Calculated properties

2H-AlN, complex of B incorporated on the Al sublattice and a missing Al atom, charge -1, spin 1, about C1 symmetry, nucleus: Al with 4 N at 1.87 to 1.95 Å, 1.95 Å from the atom with the most spin / r2SCAN on HSE06 geometries (remark: the sign means little, as η is near 1) / ²⁷Al quadrupolar coupling constant 5.51 MHz
α-Al2O3, complex of Ga incorporated on the Al sublattice and Zr incorporated on the Al sublattice, charge 0, spin 1/2, about C1 symmetry, nucleus: Al with 6 O at 1.84 to 2.01 Å, 3.5 Å from the atom with the most spin / PBEsol on HSE06 geometries (remark: this charge is never the stable one) / ²⁷Al quadrupolar coupling constant -5.84 MHz / Voronoi spin population of the atom 0.006 electrons